compound  system  theory  remark  EB(Ir 4f7/2) (EF = 0, calibrated to one experimental line) [eV]  iridium 4f7/2 core-electron binding energy shift (ΔCEBE) from the same level in the substrate [eV]  initial-state contribution to the substrate-referenced iridium 4f7/2 binding-energy shift [eV]  relaxation contribution to the Ir 4f7/2 chemical shift with respect to the substrate peak [eV]
bare Ir(111)  surface Ir atom (bonded to 9 Ir, and to S of the adsorbate; 0.1 Å above the adsorbate-free surface's top heavy atom) beside reacted H2S (split into S (on Ir) and 2 × H (on Ir)), coverage 0.98 per nm²  r2SCAN ΔSCF on r2SCAN+rVV10 geometries  other products may be lower  60.62  -0.19  -0.28  0.09